compound & space group & system & functional & computed band gap [eV] \\
\hline
orthorhombic barium cadmium sulfide (BaCdS$_{2}$) & Pnma, #62 & (001) surface plane, thickness t = 6.9 Å & LDA & 2.2 \\